SevenNet-0 (machine-learned potential) predicts that a (100) slab of Sc₂Si₃ (Fdd2, #43) (4.5 Å film) has a specific surface energy of 1.09 J/m2.